Computed values

Within DFT (r2SCAN), the Ti-terminated C49 TiSi2(010) / 8 F atoms per nm² / Si2-terminated C49 TiSi2(010) junction (listed from the bottom up, close-packed rows parallel) (remark: an idealized interface) is found to have a mean Bader net charge q of the F atoms in the interfacial layer of -0.77 e, a shortest fluorine-silicon distance of 2.72 angstrom and a shortest fluorine-titanium distance of 1.91 angstrom.